First-principles data

Calculations on Sc2IrAgC (P4/mmm, #123) with r2SCAN yield a mean atoms-in-molecules (AIM) basin volume for Sc of 10.8 Å³, a mean atoms-in-molecules (AIM) basin volume for Ir of 23.3 Å³, a mean atoms-in-molecules (AIM) basin volume for Ag of 25.5 Å³ and a mean atoms-in-molecules (AIM) basin volume for C of 11.3 Å³.
Calculations on FrMgPO4·6H2O (F-43m, #216) with r2SCAN yield a mean atoms-in-molecules (AIM) basin volume for Fr of 43.7 Å³, a mean atoms-in-molecules (AIM) basin volume for Mg of 4.6 Å³, a mean atoms-in-molecules (AIM) basin volume for H of 1.6 Å³, a mean atoms-in-molecules (AIM) basin volume for P of 2.9 Å³ and a mean atoms-in-molecules (AIM) basin volume for O of 17.5 Å³.
Calculations on C12H9ClN2O2Ru (P-1, #2) with r²SCAN+rVV10 yield a mean atoms-in-molecules (AIM) basin volume for N of 11.6 Å³, a mean atoms-in-molecules (AIM) basin volume for H of 6.5 Å³, a mean atoms-in-molecules (AIM) basin volume for Ru of 14.0 Å³, a mean atoms-in-molecules (AIM) basin volume for C of 10.1 Å³, a mean atoms-in-molecules (AIM) basin volume for O of 20.2 Å³ and a mean atoms-in-molecules (AIM) basin volume for Cl of 34.2 Å³.
With r²SCAN+U, we obtain for Ag2CuP4O12 (C2/c, #15) a mean atoms-in-molecules (AIM) basin volume for Ag of 20.2 Å³, a mean atoms-in-molecules (AIM) basin volume for Cu of 9.3 Å³, a mean atoms-in-molecules (AIM) basin volume for P of 2.9 Å³ and a mean atoms-in-molecules (AIM) basin volume for O of 15.2 Å³.
Calculations on NbNiB3 (Cmcm) with r2SCAN yield a mean atoms-in-molecules (AIM) basin volume for Nb of 10.9 Å³, a mean atoms-in-molecules (AIM) basin volume for Ni of 9.8 Å³ and a mean atoms-in-molecules (AIM) basin volume for B of 7.8 Å³.
Calculations on SrGaNpO6 (P-31c, #163) with r2SCAN yield a mean atoms-in-molecules (AIM) basin volume for Sr of 17.7 Å³, a mean atoms-in-molecules (AIM) basin volume for Ga of 7.0 Å³, a mean atoms-in-molecules (AIM) basin volume for Np of 13.3 Å³ and a mean atoms-in-molecules (AIM) basin volume for O of 15.5 Å³.
Calculations on Sr4ZnIn (P4/mmm, #123) with r2SCAN yield a mean atoms-in-molecules (AIM) basin volume for Sr of 30.3 Å³, a mean atoms-in-molecules (AIM) basin volume for Zn of 56.5 Å³ and a mean atoms-in-molecules (AIM) basin volume for In of 57.4 Å³.
With r²SCAN+rVV10, we obtain for C26H34N2O4 (P1, #1) a mean atoms-in-molecules (AIM) basin volume for C of 9.6 Å³, a mean atoms-in-molecules (AIM) basin volume for H of 6.7 Å³, a mean atoms-in-molecules (AIM) basin volume for O of 13.7 Å³ and a mean atoms-in-molecules (AIM) basin volume for N of 9.3 Å³.
With r2SCAN, we obtain for La6N5S (C2/m) a mean atoms-in-molecules (AIM) basin volume for La of 20.5 Å³, a mean atoms-in-molecules (AIM) basin volume for N of 17.7 Å³ and a mean atoms-in-molecules (AIM) basin volume for S of 25.5 Å³.
Calculations on C6H4CoN4O2 (P212121, #19) with r²SCAN+rVV10 yield a mean atoms-in-molecules (AIM) basin volume for Co of 10.4 Å³, a mean atoms-in-molecules (AIM) basin volume for C of 9.5 Å³, a mean atoms-in-molecules (AIM) basin volume for O of 15.5 Å³, a mean atoms-in-molecules (AIM) basin volume for N of 13.5 Å³ and a mean atoms-in-molecules (AIM) basin volume for H of 6.1 Å³.
Calculations on C21H10BrClMnNO4 (P-1, #2) with r²SCAN+rVV10 yield a mean atoms-in-molecules (AIM) basin volume for N of 12.1 Å³, a mean atoms-in-molecules (AIM) basin volume for H of 6.7 Å³, a mean atoms-in-molecules (AIM) basin volume for Mn of 8.3 Å³, a mean atoms-in-molecules (AIM) basin volume for C of 10.2 Å³, a mean atoms-in-molecules (AIM) basin volume for O of 19.0 Å³ and a mean atoms-in-molecules (AIM) basin volume for Br of 38.3 Å³.
Calculations on Sc12Co5Bi (Immm, #71) with r2SCAN yield a mean atoms-in-molecules (AIM) basin volume for Sc of 14.1 Å³, a mean atoms-in-molecules (AIM) basin volume for Co of 26.4 Å³ and a mean atoms-in-molecules (AIM) basin volume for Bi of 41.8 Å³.